Simulation summary

B2 ZrZn, hole transport by HSE06 + SOC -> thermopower S with 1e+18 carriers/cm³ at 600 K 34 μV/K, thermopower S with 1e+19 carriers/cm³ at 600 K 34 μV/K, thermopower S with 1e+20 carriers/cm³ at 600 K 40 μV/K, thermopower S with 1e+21 carriers/cm³ at 600 K 54 μV/K
InAlTe2 (space group #140), hole transport by HSE06 + SOC -> thermopower S with 1e+18 carriers/cm³ at 600 K 87 μV/K, thermopower S with 1e+19 carriers/cm³ at 600 K 231 μV/K, thermopower S with 1e+20 carriers/cm³ at 600 K 140 μV/K
olivine-type LiScSiO4, hole transport by HSE06 + SOC -> thermopower S with 1e+18 carriers/cm³ at 600 K 801 μV/K, thermopower S with 1e+19 carriers/cm³ at 600 K 602 μV/K, thermopower S with 1e+20 carriers/cm³ at 600 K 404 μV/K, thermopower S with 1e+21 carriers/cm³ at 600 K 202 μV/K
Li2O2 (space group #71), hole transport by HSE06 + SOC -> thermopower S with 1e+18 carriers/cm³ at 600 K 708 μV/K, thermopower S with 1e+19 carriers/cm³ at 600 K 510 μV/K, thermopower S with 1e+20 carriers/cm³ at 600 K 316 μV/K, thermopower S with 1e+21 carriers/cm³ at 600 K 148 μV/K